Simulation summary

crystal, space group, system, theory, remark, result
Ru, "P6₃/mmc, No. 194", "cleavage through a sheet of Co on Ru sites in the (0001) plane, 15.79 Co per nm² or 1 per primitive cell of the plane, neutral cell, cut between atomic planes 2.13 Å apart", RPBE on rescaled r2SCAN geometries, not checked against measurements, energy per unit cross-sectional area to cleave into two relaxed surfaces 4.17 J/m^2
bond cleavage in SiHCl₃* yielding SiHCl₂* and Cl* on the Co/Si-terminated (100) facet of CoSi decorated with Si adatoms at 13.7 nm⁻², -, 1.17 nm² cell, rev-vdW-DF2, the saddle is mainly another motion than the bond's breaking, "transition-state Si–Cl bond length for the bond being broken 2.18 Å; magnitude of the imaginary vibrational wavenumber at the saddle point, slab kept rigid 28 cm⁻¹; net Bader charge of the adsorbate at the transition state -0.46 e; zero-point energy correction to the forward activation energy -0.02 eV"
zinc blende SZn, "F4̄3m, No. 216", Sb_Zn center, DD-RSH-CAM, a charge may not be stable; a further charge may be stable, lower limit of the stable charge states -2 e
gas-phase ligand exchange NiCl₂ + (CH₃)₃CNH₂ → Ni((CH₃)₃CNH)Cl + HCl, -, -, PBE0-D3(BJ)//ωB97X-D3(BJ), the same calculation in ωB97M-V missed its lab check on transition metals' reaction enthalpies, ΔrH(298 K) 56.0 kJ/mol
"hydroxylated α-cristobalite SiO₂(101) (single silanols, 4.9 OH/nm²)", -, "C atom (in C7H9O2Si; bonded to 3 H and O) of the adsorbed product of the step O-SiPh(OMe)2* + H2O → O-SiPh(OH)(OMe)* + MeOH (earlier: SiPh(OMe)3 binds at O-H and loses OMe as MeOH), coverage 0.61 per nm²", PBEsol ΔSCF on r2SCAN+rVV10 geometries, not checked against measurements; the product may have lower forms, C 1s CLS relative to the C bound to 3 H and O in gas-phase phenyltrimethoxysilane -0.18 eV
"bare Si(111), with adatoms and rest atoms (2×2)", -, "surface Si atom (bonded to 3 Si, and to Cl of the adsorbate; 0.3 Å above the adsorbate-free surface's top heavy atom) beside reacted BCl3 (split into BCl2 (on Si) and Cl (on Si)), coverage 0.65 per nm²", r2SCAN ΔSCF on r2SCAN+rVV10 geometries, "its lab check passed, but had no case like this; the real surface's full reconstruction is left out; other products may be lower", "Si 2p3/2 BE (vs. E_vac of the adsorbate-free surface, one-point calibration to experiment) 105.28 eV; Si 2p3/2 CLS relative to the substrate component 1.20 eV; ΔBE_initial(Si 2p3/2) vs. substrate peak 1.26 eV; final-state contribution to the Si 2p3/2 core-level shift relative to the substrate peak -0.06 eV"
"OH-terminated α-Al₂O₃(0001) with terminal and bridging OH densities of 5.1 and 5.1 nm⁻², respectively", -, "surface O atom (bonded to 3 Al; 2.5 Å below the adsorbate-free surface's top heavy atom) beside intact adsorbed HfCl4, coverage 0.73 per nm²", r2SCAN+rVV10, a bond of the surface opens, smallest bond length d(O–Al) 1.72 Å; maximum O–Al bond length 1.84 Å
reaction Ni(iPr-amd)* → Ni(CH3CH(CH3)NC(CH3)NC(CH3)CH3)* + H* on Al-terminated NiAl(100), -, "iPr-amd: N,N'-diisopropylacetamidinate", optB88-vdW//rev-vdW-DF2, "the same calculation in rev-vdW-DF2 missed its lab check; the barrier may be too low, as DFT didn't follow the whole path", "ETS − EIS, with the adsorbed reactant as initial state 0.74 eV"
amorphous GaZnO_x (Ga/Zn = 1/5), -, "Zn atom (neighbours O at 1.95, 1.97 and 1.98 Å; H at 1.68 Å; nearest metal Zn at 2.96 Å; 1.68 Å from the defect) at an O vacancy holding one H (charge 0; as H on metal; the missing O was bonded to 4 Zn; nearest metals Zn at 2.0 Å, Zn at 2.0 Å, Zn at 2.1 Å, Zn at 2.3 Å and Zn at 3.5 Å)", LAK on r2SCAN geometries, not checked against measurements; a learned potential made the glass; it may ionize in a larger cell; the isotropic part lacks core polarization; this form is never the stable one in HSE06, isotropic ⁶⁷Zn hyperfine coupling constant 28.3 MHz; principal ⁶⁷Zn HFCC (smallest in magnitude) 26.4 MHz; intermediate-magnitude ⁶⁷Zn A-tensor principal component 26.6 MHz; largest-magnitude ⁶⁷Zn A-tensor principal component 32.0 MHz
a free-standing (001) film of 6 cation layers cut from monoclinic (P21/c) Hf0.5Zr0.5O2, -, "Hf and Zr in alternate planes, 2×1 cell, bare, doped with 1 N for O and 1 F for O per 53 Å² cell, dopants in the middle layers", r2SCAN+rVV10, not checked against measurements; the k-mesh can miss a band edge, "ionization potential, face with the higher vacuum level before doping 8.09 eV; IE on the side of the slab with the lower vacuum level before doping 7.19 eV; EA of the face with the higher vacuum level before doping 4.11 eV; electron affinity at the face with the lower vacuum level before doping 3.21 eV; calculated electronic band gap (counting any surface states) 3.98 eV"
amorphous-phase Ga₂O₃, -, "O atom (bonded to 3 Ga; 2.74 Å from the defect) at an O vacancy holding one H (charge -1; as H on metal; the missing O was bonded to 3 Ga; nearest metals Ga at 2.0 Å, Ga at 2.0 Å, Ga at 2.6 Å, Ga at 2.7 Å and Ga at 3.0 Å)", HSE06 on r2SCAN geometries, such values missed their lab check; a learned potential made the glass; metals trap two of the electrons, ¹⁷O quadrupolar coupling constant C_Q 5.65 MHz
the aqueous equilibrium [Au(C2H3O2)(H2O)] ⇌ [Au(C2H3O2)(OH)]⁻ + H⁺, -, "ligand, in any protonation state: acetate", ωB97M-V/SMD//B3LYP-D4 with 12 explicit outer waters plus a DLPNO-CCSD(T) correction found without them, the same calculation in ωB97M-V/SMD missed its lab check; the method's mean absolute error on like measurements is 1.9 log units, −log Ka at 25 °C 7.0
zinc blende Zn0.67Mg0.33O with S on 4.17% of the anion sites, -, "stress-free, one quasi-random Zn32Mg16O46S2 cell", r2SCAN+rVV10, not checked against measurements, cell length a 4.574 Å
a Si vacancy near the interface of HfO2/SiO2 on Si(110), -, "4.4 Å into the Si from interface 1, the upper (110) face of Si against SiO2, at a site bonded to 4 Si", TASK, one site in one model; shallow levels aren't counted; a nearby site is lower; a lower state of another sort isn't counted, stable charge state at the Si VBM 0.00 e; defect charge state with the Fermi level at the Si conduction band edge -2 e
monoclinic O₂Zr, -, "nearest-neighbor Nb_Zr–Oᵢ pair, charge -2, spin 1/2, about C1 symmetry, nucleus: O with 2 Zr at 2.03 to 2.13 Å and 1 Nb at 2.06 Å, 2.06 Å from the atom with the most spin", r2SCAN on HSE06 geometries, in a test radical the isotropic part was over 25% off the all-electron value, ¹⁷O isotropic hyperfine coupling constant 0.00 MHz; ¹⁷O anisotropic HFCC A_aniso (A∥ = A_iso + 2A_aniso) -3.67 MHz
wurtzite GaN, "P6₃mc, No. 186", "nearest-neighbor S_N–Va_Ga pair, in its lowest form at each charge", hybrid DFT (HSE06), not checked against measurements, "relaxation volume in charge state 0 9.4 Å3; rate of change of formation energy with (001) in-plane biaxial tensile strain at charge 0 -168 meV/%; rate of change of the formation energy with uniaxial-stress tensile strain along [100], q = 0, lowest value over orientations -72 meV/%; maximum ∂E_form/∂ε over orientations, uniaxial tension along [100] with lateral relaxation, charge state 0 -28 meV/%"
amorphous indium gallium zinc oxide with an atomic ratio of In:Ga:Zn = 2:1:3, -, "O atom (of a hydroxyl; neighbours Zn at 1.97 Å (which has 4 O), Zn at 1.97 Å (4 O), Zn at 2.10 Å (4 O); H at 0.986 Å; 0.99 Å from the defect) at interstitial H (charge +1; as a hydroxyl; nearest metals Zn at 2.4 Å, Zn at 2.5 Å, Zn at 2.6 Å, Ga at 2.9 Å and Zn at 3.2 Å), 1 eV broadening, energy scale calibrated to ZnO's measured peak", r2SCAN with half a core hole, such values missed their lab check; a learned potential made the glass; includes a lasting rearrangement of the glass, rising-edge energy at 0.25 Mb in the O K-edge absorption spectrum 534.53 eV; centre of gravity of the oxygen K-edge X-ray absorption spectrum over 528–548 eV 540.24 eV; energy position E_max of the only O K-edge XAS maximum 539.6 eV
zinc blende InP, -, "nearest-neighbor P_In–Se_P pair, in its lowest form at each charge", hybrid DFT (HSE06), the pair may not be bound, ε(+2/+1) − Ev 0.18 eV; pressure coefficient of the energy separation from the VBM up to the (+2/+1) level -3 meV/GPa; pressure coefficient of EC − ε(+2/+1) 92 meV/GPa
amorphous InGaO_x (In/Ga = 1/2), -, "O atom (neighbours Ga at 1.86 Å (which has 4 O), Ga at 1.87 Å (5 O), Ga at 1.91 Å (4 O); 3.06 Å from the defect) at an O vacancy (charge +2; the missing O was bonded to 2 Ga; nearest metals Ga at 1.9 Å, Ga at 2.7 Å, Ga at 2.8 Å, In at 2.8 Å and Ga at 3.1 Å), 1 eV broadening, energy scale calibrated to ZnO's measured peak", LAK with a full core hole on r2SCAN geometries, such values missed their lab check; a learned potential made the glass, rising-edge energy at 0.25 Mb in the O K-edge absorption spectrum 533.20 eV; centre of gravity of the oxygen K-edge X-ray absorption spectrum over 528–548 eV 539.04 eV; O K-edge XAS peak position (1st of 2 peaks) 534.9 eV; photon energy of O K-edge absorption peak 2 of 2 538.6 eV
initially clean Mo(211) after adsorption of 12.4 S atoms per nm², -, "reaction S(g) → S(surface), 0.97 nm² cell", rev-vdW-DF2//r2SCAN+rVV10, "r2SCAN+rVV10 missed its lab check; a rebuilt layer, which a real surface needn't reach; r2SCAN+rVV10's magnetism here may be an artefact", mean energy of reaction for building up this coverage from zero -5.29 eV
Si–Sb bond cleavage in SiF₃–SbH₂ (cluster model of Sb-doped Si) by aqueous OH⁻, -, "3 further explicit waters, etchant at 1 mol/L, associative path", ωB97M-V/SMD//B3LYP-D4, this method missed its lab check, "gas-phase electronic component of the free-energy barrier at 25 °C 21.2 kJ/mol; continuum solvation contribution to the Gibbs energy of activation at 25 °C 36.8 kJ/mol; zero-point energy contribution to the Gibbs free energy of activation at 25 °C -17.1 kJ/mol; thermal enthalpy contribution to ΔG‡ at 25 °C -0.7 kJ/mol; ΔG‡ − ΔH‡ at 25 °C (entropic term, −TΔS‡) -1.3 kJ/mol"
splitting of CH₃N(C)CH(O)CHN(C)CH₃* into co-products CH₃N(C)CHCHO* and CH₃NC* on the (0001) face of cobalt, -, -, rev-vdW-DF2, -, "transition-state C–N bond length for the bond being broken 1.82 Å; magnitude of the imaginary vibrational wavenumber at the saddle point, slab kept rigid 384 cm⁻¹; net Bader charge of the adsorbate at the transition state -1.25 e; zero-point energy correction to the forward activation energy -0.07 eV"
gaseous VBr, -, name: vanadium monobromide, binary-encounter-Bethe (BEB) theory on Hartree-Fock orbitals with an ωB97M-V threshold, not checked against measurements; its ionization threshold is unsure, 50 eV total electron ionisation (EI) cross-section 9.96 Å²; 70 eV total electron ionisation (EI) cross-section 9.88 Å²; 100 eV total electron ionisation (EI) cross-section 9.24 Å²; 200 eV total electron ionisation (EI) cross-section 7.09 Å²; 500 eV total electron ionisation (EI) cross-section 4.13 Å²; 1000 eV total electron ionisation (EI) cross-section 2.50 Å²
amorphous GaZnO_x (Ga/Zn = 5/1), -, "Zn atom (bonded to 4 O; 3.65 Å from the defect) at interstitial H (charge +1; as a hydroxyl; nearest metals Ga at 2.5 Å, Ga at 2.6 Å, Ga at 3.1 Å, Ga at 3.4 Å and Ga at 3.5 Å)", DFT (r2SCAN), "not checked against measurements; a learned potential made the glass; without the cell's charged background, about 0.2 eV higher per unit of positive charge; with the core hole its sign may differ", initial-state Zn 1s core-level binding energy shift relative to the Zn average in the defect-free film -0.03 eV; initial-state Zn 1s core-level shift (CLS) from the same atom's binding energy in the pristine structure 0.05 eV